Calculated properties

[r2SCAN meta-GGA] tetragonal Pd4Cu3Sn (#123): Pd 4d PDOS at EF (states/eV/Pd atom) = 0.20, Cu 3d PDOS at EF (states/eV/Cu atom) = 0.11, Sn 5s PDOS at EF (states/eV/Sn atom) = 0.062, Sn 5p PDOS at EF (states/eV/Sn atom) = 0.42
[r2SCAN meta-GGA] Y3Cu2Ag3 (P-62m): Y 4d PDOS at EF (states/eV/Y atom) = 1.02, Cu 3d PDOS at EF (states/eV/Cu atom) = 0.058, Ag 4d PDOS at EF (states/eV/Ag atom) = 0.040
[r2SCAN meta-GGA] Zr2CuZn2 (C2/m): Zr 4d PDOS at EF (states/eV/Zr atom) = 1.25, Cu 3d PDOS at EF (states/eV/Cu atom) = 0.14, Zn 3d PDOS at EF (states/eV/Zn atom) = 0.021
[r2SCAN meta-GGA] cubic Nb2Mn21C6 (#225): Nb 4d PDOS at EF (states/eV/Nb atom) = 0.48, Mn 3d PDOS at EF (states/eV/Mn atom) = 0.65, C 2p PDOS at EF (states/eV/C atom) = 0.12
[r2SCAN meta-GGA] orthorhombic LaY2In (#71): La 5d PDOS at EF (states/eV/La atom) = 1.24, La 4f PDOS at EF (states/eV/La atom) = 0.12, Y 4d PDOS at EF (states/eV/Y atom) = 1.11, In 5s PDOS at EF (states/eV/In atom) = 0.011, In 5p PDOS at EF (states/eV/In atom) = 0.50
[r2SCAN meta-GGA] MoSi2-type Ti2Zn: Ti 3d PDOS at EF (states/eV/Ti atom) = 1.05, Zn 3d PDOS at EF (states/eV/Zn atom) = 0.019
[r2SCAN meta-GGA] tetragonal YPd4In8 (#139): Y 4d PDOS at EF (states/eV/Y atom) = 0.79, Pd 4d PDOS at EF (states/eV/Pd atom) = 0.22, In 5s PDOS at EF (states/eV/In atom) = 0.064, In 5p PDOS at EF (states/eV/In atom) = 0.21
[r2SCAN meta-GGA] orthorhombic LaY2Si4 (#71): La 5d PDOS at EF (states/eV/La atom) = 0.42, La 4f PDOS at EF (states/eV/La atom) = 0.086, Y 4d PDOS at EF (states/eV/Y atom) = 0.50, Si 3p PDOS at EF (states/eV/Si atom) = 0.18
[r2SCAN meta-GGA] hexagonal MgAu2Ga2 (#194): Au 5d PDOS at EF (states/eV/Au atom) = 0.088, Ga 4s PDOS at EF (states/eV/Ga atom) = 0.088, Ga 4p PDOS at EF (states/eV/Ga atom) = 0.53
[r2SCAN meta-GGA] GdPd (Cmcm): Gd 5d PDOS at EF (states/eV/Gd atom) = 0.86, Gd 4f PDOS at EF (states/eV/Gd atom) = 0.039, Pd 4d PDOS at EF (states/eV/Pd atom) = 0.099
[r2SCAN meta-GGA] cubic Mn2Al3 (#213): Mn 3d PDOS at EF (states/eV/Mn atom) = 0.63, Al 3p PDOS at EF (states/eV/Al atom) = 0.17
[r2SCAN meta-GGA] La3FeC4 (C2/m): La 5d PDOS at EF (states/eV/La atom) = 0.52, La 4f PDOS at EF (states/eV/La atom) = 0.068, Fe 3d PDOS at EF (states/eV/Fe atom) = 0.45, C 2p PDOS at EF (states/eV/C atom) = 0.12
[r2SCAN meta-GGA] Sc2CoAl4Ge2 (I4/mmm): Sc 3d PDOS at EF (states/eV/Sc atom) = 0.49, Co 3d PDOS at EF (states/eV/Co atom) = 0.26, Al 3p PDOS at EF (states/eV/Al atom) = 0.085, Ge 4s PDOS at EF (states/eV/Ge atom) = 0.004, Ge 4p PDOS at EF (states/eV/Ge atom) = 0.11
[r2SCAN meta-GGA] monoclinic La2Mg3Rh2 (#12): La 5d PDOS at EF (states/eV/La atom) = 0.78, La 4f PDOS at EF (states/eV/La atom) = 0.066, Rh 4d PDOS at EF (states/eV/Rh atom) = 0.27
[r2SCAN meta-GGA] Sr3In4Ge2 (C2/m): Sr 4d PDOS at EF (states/eV/Sr atom) = 0.17, In 5s PDOS at EF (states/eV/In atom) = 0.042, In 5p PDOS at EF (states/eV/In atom) = 0.15, Ge 4s PDOS at EF (states/eV/Ge atom) = 0.058, Ge 4p PDOS at EF (states/eV/Ge atom) = 0.12
[r2SCAN meta-GGA] orthorhombic BaAg3Ga (#42): Ba 5d PDOS at EF (states/eV/Ba atom) = 0.61, Ag 4d PDOS at EF (states/eV/Ag atom) = 0.042, Ga 4s PDOS at EF (states/eV/Ga atom) = 0.063, Ga 4p PDOS at EF (states/eV/Ga atom) = 0.85